Relaxed structures from a DFT study of interstitial H at the perfect screw dislocation in BN (F-43m)

They can include metastable forms and reference structures, such as a clean host or a free molecule. Learned potentials proposed many of the starting structures, and made any amorphous part.

The defect in the dipole's cell (B288HN288, charge -1), relaxed in r2SCAN:
577
Lattice="13.5706 -12.5353 1.2763 13.1723 12.5353 -1.2763 0 0 10.2107" pbc="T T T"
B 9.371 6.506 -0.505
N 9.37 8.052 -0.502
N 10.878 3.886 -0.354
N 19.727 3.973 -0.36
B 18.253 6.565 -0.375
B 10.852 8.576 -0.396
B 12.351 4.419 -0.305
B 16.779 4.47 -0.266
N 12.344 5.98 -0.343
N 16.775 6.031 -0.314
B 13.817 6.518 -0.31
N 13.814 8.079 -0.304
B 15.283 8.619 -0.287
N 10.856 10.119 -0.348
B 19.706 2.432 -0.232
N 15.313 3.927 -0.232
N 15.272 10.184 -0.229
B 12.314 10.667 -0.25
N 13.875 1.818 -0.125
N 18.271 1.876 -0.129
B 15.329 2.361 -0.142
B 9.51 0.195 0.025
B 13.919 0.248 0.011
B 2.756 0.278 -0.023
B 18.307 0.312 0.027
N 12.477 -0.296 0.051
N 16.874 -0.242 0.072
N 2.729 1.846 0.119
B 16.926 -1.815 0.215
B 7.054 0.393 0.231
B 4.169 2.397 0.217
N 11.046 -2.404 0.269
N 8.156 -0.38 0.266
N 4.163 3.952 0.317
N 19.935 -2.334 0.443
B 5.636 4.478 0.439
N 9.567 -4.484 0.483
B 19.943 -3.898 0.493
B 8.084 -1.852 0.503
N 7.136 1.87 0.487
B 7.126 6.539 0.583
N 8.055 -6.509 0.704
B 21.453 -1.847 0.704
N 21.964 3.94 0.705
B 6.567 -3.885 0.802
N 6.567 -2.321 0.833
B 8.649 2.337 0.783
N 8.64 3.896 0.754
N 10.118 5.972 0.825
N 5.079 -4.408 0.897
N 21.522 -0.369 0.876
B 10.127 4.415 0.857
B 18.988 4.491 0.938
N 18.993 6.045 0.875
B 11.599 6.5 0.9
N 11.598 8.053 0.906
B 22.917 0.191 1.031
N 20.465 1.899 1.044
B 21.87 2.459 0.972
N 13.1 3.902 1.013
N 17.518 3.954 1.018
B 14.567 4.441 1.021
N 14.561 6.005 0.979
B 16.033 6.545 0.969
N 16.029 8.108 0.971
B 13.068 8.593 0.969
N 13.064 10.151 1.023
B 3.558 -1.808 1.064
N 25.877 -0.312 1.131
N 11.663 1.795 1.093
B 13.119 2.335 1.102
B 17.524 2.393 1.124
B 14.519 10.697 1.075
N 3.511 -0.237 1.218
B 0.568 0.241 1.211
B 20.44 0.388 1.157
N 22.952 1.688 1.19
N 16.075 1.844 1.169
N 11.922 -10.764 1.306
N 14.672 -0.27 1.329
B 11.72 0.221 1.283
B 4.932 0.325 1.305
B 16.115 0.275 1.3
B 13.349 -10.216 1.375
B 14.708 -1.839 1.45
N 10.293 -0.321 1.359
N 19.077 -0.214 1.376
N 13.307 -8.644 1.519
B 14.768 -8.1 1.535
N 13.25 -2.38 1.483
B 10.299 -1.881 1.543
N 4.918 1.88 1.495
N 14.76 -6.535 1.576
B 11.791 -6.048 1.643
B 16.232 -5.996 1.602
N 11.79 -4.483 1.616
N 16.226 -4.433 1.586
B 13.261 -3.946 1.558
B 17.704 -3.9 1.627
N 17.686 -2.332 1.559
B 19.166 -1.801 1.598
B 10.31 -8.138 1.74
N 10.308 -6.571 1.737
N 19.208 -6.508 1.742
N 8.834 -2.415 1.724
B 6.37 2.415 1.685
N 20.695 -4.444 1.846
B 8.821 -3.946 1.807
N 6.389 3.948 1.764
B 7.882 4.444 1.936
N 7.88 5.997 1.929
B 7.309 -5.976 2.035
N 7.316 -4.423 2.007
B 22.194 -3.944 2.002
N 22.202 -2.417 2.039
B 9.371 6.506 2.047
B 21.215 4.471 2.075
N 9.371 8.051 2.052
B 4.332 -3.891 2.217
B 23.681 -1.888 2.185
B 5.791 -1.788 2.248
N 9.433 1.779 2.231
N 10.878 3.886 2.199
N 19.727 3.967 2.196
B 12.351 4.419 2.247
N 12.344 5.98 2.21
N 16.774 6.032 2.238
B 13.817 6.518 2.243
B 18.251 6.567 2.179
N 13.814 8.079 2.249
B 10.852 8.576 2.158
N 10.857 10.117 2.208
N 4.319 -2.321 2.277
N 23.696 -0.368 2.287
B 10.897 2.317 2.287
B 19.725 2.415 2.331
N 15.31 3.927 2.32
B 16.776 4.47 2.288
B 15.283 8.62 2.266
N 15.272 10.184 2.324
B 12.314 10.666 2.305
B 25.12 0.202 2.422
N 13.873 1.817 2.427
N 18.264 1.874 2.421
B 15.325 2.361 2.41
N 1.321 -0.273 2.464
N 5.705 -0.2 2.511
B 2.756 0.279 2.53
N 14.115 -10.726 2.619
B 11.137 -10.259 2.65
N 12.476 -0.296 2.603
N 16.868 -0.245 2.624
B 9.51 0.195 2.577
B 13.917 0.248 2.563
B 18.301 0.31 2.58
B 15.548 -10.177 2.687
B 12.501 -1.863 2.738
N 2.729 1.846 2.672
N 15.522 -8.611 2.796
B 12.541 -8.137 2.849
N 14.006 -4.459 2.841
B 15.476 -3.921 2.834
N 11.046 -2.404 2.821
N 15.46 -2.355 2.765
B 16.923 -1.816 2.767
N 8.156 -0.38 2.818
B 7.054 0.393 2.784
B 4.168 2.397 2.77
N 11.074 -8.676 2.895
B 16.984 -8.068 2.858
N 12.537 -6.563 2.887
N 16.98 -6.51 2.897
B 14.01 -6.026 2.859
B 11.046 -3.962 2.909
N 4.163 3.952 2.87
B 18.459 -5.981 2.972
N 9.566 -4.482 3.036
N 18.454 -4.423 2.956
B 19.942 -3.898 3.045
N 19.933 -2.337 2.994
N 7.136 1.87 3.039
B 5.636 4.478 2.991
B 9.557 -6.033 3.081
B 8.083 -1.852 3.055
B 7.126 6.539 3.136
N 8.053 -6.508 3.258
B 21.453 -1.845 3.253
B 8.649 2.337 3.335
N 8.64 3.896 3.306
N 21.955 3.957 3.288
N 5.078 -4.407 3.449
B 6.566 -3.882 3.353
N 6.567 -2.32 3.384
N 21.522 -0.375 3.423
B 10.127 4.415 3.409
N 10.118 5.972 3.378
N 18.991 6.049 3.425
B 22.926 0.195 3.534
B 18.988 4.491 3.487
N 14.561 6.005 3.532
B 11.599 6.5 3.454
B 16.033 6.545 3.521
N 11.598 8.053 3.461
N 16.03 8.109 3.524
B 13.068 8.593 3.522
B 3.558 -1.808 3.617
N 23.008 1.644 3.642
N 11.663 1.795 3.646
N 20.421 1.867 3.595
N 13.1 3.902 3.566
N 17.514 3.955 3.569
B 14.567 4.441 3.574
N 13.064 10.15 3.577
B 14.519 10.697 3.629
N 25.877 -0.312 3.687
B 20.427 0.382 3.68
N 16.07 1.844 3.72
B 13.119 2.335 3.654
B 17.517 2.392 3.671
N 3.51 -0.237 3.771
B 0.568 0.241 3.765
B 11.72 0.221 3.836
N 11.949 -10.77 3.853
B 13.357 -10.22 3.924
N 10.294 -0.32 3.912
N 14.67 -0.27 3.882
N 19.068 -0.225 3.926
B 4.932 0.325 3.858
B 16.113 0.275 3.852
B 24.301 2.249 3.891
B 21.846 2.433 3.901
N 13.249 -2.38 4.036
B 14.707 -1.839 4.003
N 4.917 1.88 4.048
N 13.307 -8.645 4.073
B 14.766 -8.101 4.087
N 14.76 -6.535 4.129
N 16.225 -4.434 4.139
B 13.26 -3.946 4.11
N 17.683 -2.335 4.111
B 10.299 -1.879 4.096
B 19.161 -1.801 4.146
B 11.787 -6.048 4.196
B 16.231 -5.996 4.154
N 11.79 -4.481 4.169
B 17.702 -3.901 4.179
B 6.37 2.415 4.238
B 10.281 -8.143 4.307
N 10.306 -6.564 4.292
N 19.208 -6.508 4.294
N 8.834 -2.411 4.276
N 6.389 3.949 4.317
N 20.695 -4.443 4.399
B 8.821 -3.941 4.358
B 7.882 4.444 4.489
N 7.88 5.997 4.482
B 7.306 -5.964 4.582
N 7.314 -4.415 4.557
B 22.194 -3.943 4.555
N 22.203 -2.416 4.593
B 21.224 4.523 4.587
B 9.371 6.506 4.601
N 9.371 8.052 4.605
B 23.68 -1.89 4.738
N 19.721 3.976 4.741
B 18.252 6.567 4.729
B 10.852 8.577 4.712
B 4.333 -3.891 4.769
N 4.319 -2.321 4.83
B 5.791 -1.787 4.801
N 23.695 -0.365 4.843
N 9.433 1.779 4.784
B 10.897 2.317 4.84
N 10.878 3.886 4.752
B 12.351 4.419 4.8
B 16.776 4.47 4.839
N 12.344 5.98 4.763
N 16.774 6.032 4.791
B 13.818 6.518 4.796
N 13.814 8.078 4.802
B 15.284 8.619 4.819
N 10.855 10.12 4.764
B 19.692 2.412 4.854
N 15.31 3.927 4.873
N 15.272 10.184 4.877
B 12.313 10.666 4.858
N 1.32 -0.273 5.019
B 25.12 0.2 4.976
N 13.873 1.817 4.981
N 18.246 1.874 4.974
B 15.325 2.361 4.963
N 5.705 -0.2 5.064
B 9.51 0.196 5.13
B 13.917 0.248 5.116
B 2.756 0.279 5.084
B 18.299 0.311 5.127
N 14.116 -10.726 5.175
B 15.549 -10.177 5.241
N 12.477 -0.295 5.156
N 16.867 -0.246 5.178
N 2.729 1.846 5.227
N 15.523 -8.61 5.348
N 15.46 -2.355 5.318
B 12.502 -1.862 5.291
B 16.922 -1.816 5.319
B 7.053 0.394 5.336
B 4.169 2.397 5.324
B 12.537 -8.138 5.398
B 16.984 -8.068 5.41
N 12.537 -6.562 5.439
N 16.981 -6.51 5.449
B 14.01 -6.025 5.41
N 14.006 -4.459 5.393
B 15.477 -3.921 5.387
N 11.047 -2.401 5.374
N 8.156 -0.379 5.371
N 4.164 3.952 5.422
N 11.068 -8.674 5.451
B 18.459 -5.98 5.525
N 18.454 -4.422 5.508
B 11.047 -3.957 5.461
N 19.935 -2.333 5.547
B 5.637 4.478 5.544
B 9.557 -6.019 5.628
N 9.568 -4.473 5.588
B 19.943 -3.897 5.597
B 8.084 -1.85 5.608
N 7.136 1.871 5.592
B 21.835 2.516 5.615
B 7.126 6.539 5.688
N 8.046 -6.475 5.808
B 21.45 -1.843 5.802
N 21.958 4.027 5.828
B 6.566 -3.881 5.907
N 6.567 -2.319 5.938
B 8.649 2.337 5.888
N 8.64 3.897 5.859
N 10.119 5.973 5.931
N 5.078 -4.406 6.002
N 21.524 -0.362 5.969
B 10.127 4.415 5.962
B 18.99 4.493 6.027
N 18.992 6.05 5.978
B 11.599 6.5 6.007
N 11.598 8.054 6.013
B 22.927 0.166 6.063
N 20.447 1.907 6.136
N 13.1 3.902 6.119
N 17.516 3.956 6.122
B 14.567 4.441 6.126
N 14.561 6.005 6.085
B 16.034 6.545 6.074
N 16.03 8.108 6.077
B 13.069 8.593 6.075
N 13.063 10.151 6.13
B 3.558 -1.808 6.17
N 25.875 -0.312 6.242
B 20.439 0.409 6.227
N 22.951 1.699 6.25
N 11.663 1.795 6.199
B 13.119 2.336 6.208
B 17.519 2.393 6.223
B 14.519 10.697 6.181
N 3.511 -0.237 6.324
B 0.568 0.241 6.319
N 16.072 1.844 6.277
N 11.942 -10.764 6.413
N 14.672 -0.27 6.436
B 11.72 0.222 6.389
B 4.932 0.325 6.411
B 16.115 0.276 6.405
B 13.359 -10.218 6.477
N 10.294 -0.32 6.465
N 19.08 -0.211 6.477
N 13.31 -8.642 6.624
B 14.769 -8.099 6.638
N 13.251 -2.378 6.589
B 10.299 -1.879 6.649
B 14.708 -1.838 6.555
N 4.918 1.88 6.601
N 14.761 -6.533 6.681
B 11.793 -6.04 6.745
B 16.233 -5.995 6.706
N 11.793 -4.477 6.721
N 16.227 -4.432 6.692
B 13.262 -3.943 6.663
B 17.705 -3.899 6.732
N 17.688 -2.331 6.663
B 19.166 -1.795 6.698
B 10.3 -8.112 6.842
N 10.312 -6.55 6.841
N 19.209 -6.507 6.847
N 8.834 -2.41 6.83
B 6.37 2.415 6.791
B 8.821 -3.939 6.912
N 6.389 3.949 6.87
N 20.696 -4.441 6.952
B 7.883 4.444 7.042
N 7.881 5.997 7.034
B 7.308 -5.963 7.135
N 7.314 -4.413 7.115
B 22.194 -3.941 7.107
N 22.201 -2.41 7.145
B 21.225 4.493 7.126
H 22.702 1.718 7.234
B 9.371 6.507 7.153
N 9.37 8.054 7.157
B 4.333 -3.891 7.322
B 23.676 -1.88 7.292
N 9.433 1.779 7.336
N 10.878 3.886 7.305
N 19.731 3.975 7.291
N 12.345 5.98 7.315
N 16.775 6.032 7.344
B 13.818 6.518 7.348
B 18.253 6.567 7.281
B 10.851 8.579 7.263
N 10.853 10.127 7.314
N 4.32 -2.321 7.383
B 5.791 -1.787 7.354
N 23.682 -0.338 7.398
B 10.897 2.317 7.393
B 19.721 2.433 7.392
N 15.312 3.927 7.426
B 12.352 4.419 7.353
B 16.778 4.47 7.39
N 13.815 8.078 7.354
B 15.284 8.619 7.372
N 15.273 10.184 7.43
B 12.313 10.669 7.41
B 25.117 0.204 7.528
N 13.874 1.818 7.535
N 18.272 1.878 7.527
B 15.327 2.361 7.516
N 1.32 -0.273 7.571
N 5.706 -0.2 7.617
B 2.756 0.278 7.636
N 14.113 -10.725 7.73
B 11.181 -10.252 7.701
N 12.477 -0.295 7.709
N 16.875 -0.242 7.73
B 9.511 0.196 7.683
B 13.919 0.248 7.67
B 18.307 0.317 7.677
B 15.548 -10.177 7.795
B 12.503 -1.862 7.844
N 2.728 1.846 7.779
N 15.523 -8.61 7.901
B 12.55 -8.13 7.947
N 14.008 -4.457 7.946
B 15.479 -3.919 7.939
N 11.047 -2.402 7.927
N 15.463 -2.353 7.871
B 16.926 -1.814 7.872
N 8.156 -0.379 7.925
B 7.054 0.394 7.889
B 4.169 2.397 7.876
N 11.079 -8.668 7.991
B 16.985 -8.068 7.963
N 12.541 -6.559 7.99
N 16.981 -6.509 8.002
B 14.013 -6.023 7.963
B 11.048 -3.959 8.014
N 4.164 3.952 7.975
B 18.46 -5.98 8.077
N 9.568 -4.476 8.143
N 18.455 -4.421 8.061
N 19.937 -2.333 8.101
N 7.136 1.871 8.144
B 5.637 4.478 8.097
B 9.559 -6.023 8.18
B 19.943 -3.898 8.15
B 8.084 -1.851 8.162
B 7.126 6.539 8.241
N 8.052 -6.494 8.367
B 21.452 -1.849 8.359
B 8.649 2.337 8.441
N 8.64 3.897 8.412
N 21.962 3.943 8.359
B 6.567 -3.882 8.461
N 6.567 -2.319 8.492
N 21.524 -0.369 8.533
B 10.127 4.415 8.515
N 10.118 5.973 8.483
N 18.993 6.047 8.531
N 5.079 -4.406 8.556
B 21.843 2.486 8.646
B 18.99 4.494 8.582
N 14.562 6.005 8.637
B 11.599 6.5 8.558
B 16.034 6.545 8.627
N 11.598 8.054 8.564
N 16.03 8.108 8.63
B 13.069 8.593 8.626
B 3.558 -1.809 8.723
B 22.916 0.176 8.689
N 20.462 1.905 8.707
N 13.1 3.902 8.672
N 17.52 3.955 8.674
B 14.568 4.442 8.679
N 13.064 10.151 8.68
B 14.519 10.697 8.733
N 25.872 -0.308 8.792
B 20.44 0.387 8.806
N 22.941 1.697 8.822
N 11.663 1.795 8.752
N 16.078 1.845 8.828
B 13.119 2.336 8.76
B 17.527 2.395 8.775
N 3.511 -0.237 8.876
B 0.566 0.242 8.87
B 11.72 0.221 8.942
N 11.922 -10.76 8.959
B 13.353 -10.215 9.032
N 10.294 -0.321 9.018
N 14.674 -0.269 8.988
N 19.082 -0.211 9.034
B 4.932 0.324 8.963
B 16.118 0.276 8.958
N 13.251 -2.38 9.141
B 14.709 -1.838 9.108
N 13.309 -8.642 9.177
B 14.77 -8.099 9.192
N 14.761 -6.534 9.234
N 16.227 -4.432 9.244
B 13.262 -3.945 9.215
N 17.689 -2.331 9.217
B 10.299 -1.88 9.202
N 4.918 1.88 9.154
B 11.794 -6.046 9.298
B 16.233 -5.995 9.259
N 11.791 -4.481 9.274
B 17.705 -3.899 9.285
B 19.168 -1.8 9.255
B 6.37 2.415 9.343
B 10.315 -8.135 9.386
N 10.309 -6.569 9.392
N 19.209 -6.507 9.4
N 8.834 -2.413 9.383
N 6.389 3.949 9.422
N 20.695 -4.442 9.504
B 8.821 -3.943 9.465
B 7.882 4.444 9.595
N 7.88 5.997 9.587
B 7.31 -5.971 9.686
N 7.315 -4.42 9.667
B 22.194 -3.943 9.66
N 22.201 -2.412 9.698
B 21.206 4.491 9.708
B 23.677 -1.882 9.849
B 4.333 -3.892 9.875
N 4.32 -2.322 9.935
B 5.791 -1.788 9.906
N 9.433 1.779 9.889
B 10.897 2.317 9.945
N 23.685 -0.344 9.959
N 1.321 -0.273 10.122
B 25.116 0.206 10.085
N 5.706 -0.201 10.17
N 14.108 -10.725 10.281
B 11.146 -10.251 10.293
B 15.547 -10.177 10.347
N 15.462 -2.354 10.424
B 12.502 -1.863 10.396
N 11.077 -8.673 10.547
N 15.522 -8.61 10.454
B 12.549 -8.133 10.503
B 16.985 -8.068 10.516
N 12.539 -6.562 10.543
B 14.013 -6.024 10.516
N 14.007 -4.459 10.499
B 15.478 -3.92 10.492
N 16.981 -6.51 10.555
B 18.459 -5.981 10.63
N 18.455 -4.422 10.614
B 11.047 -3.962 10.567
B 9.561 -6.033 10.735
